DFT results

Zr(CH3NCH2) adsorbed on Al-terminated D023-ZrAl3(110) / rev-vdW-DF2 / d$_{min}$(Zr–Al), adsorbate Zr to surface Al: 2.65 Å / shortest Zr-Zr bond length at the adsorbate/surface interface: 3.57 Å / d$_{min}$(C–Al), adsorbate C to surface Al: 2.21 Å / d$_{min}$(N–Al), adsorbate N to surface Al: 1.95 Å / d_Zr–C of the adsorbed species: 2.38 Å / longest carbon-hydrogen bond length in the adsorbate: 1.11 Å